Calculated properties

According to r2SCAN, LaAgAu₃ [Imm2, no. 44] (remark: doubtful: the cell and its end members may not have kept one structure) has an energy of mixing from LaAu4 and LaAg4 in the I4/mmm structure of -28.83 meV/atom.